Calculated properties

1. BiGeTe3 [P-31m]: r²SCAN with spin-orbit coupling signed inversion gap at the r2SCAN level (positive if normal, negative if inverted) 0.07 eV
2. BiIn2P [I-42d]: r²SCAN with spin-orbit coupling signed inversion gap at the r2SCAN level (positive if normal, negative if inverted) -0.68 eV
3. InBi [F-43m]: r²SCAN with spin-orbit coupling signed inversion gap at the r2SCAN level (positive if normal, negative if inverted) -2.12 eV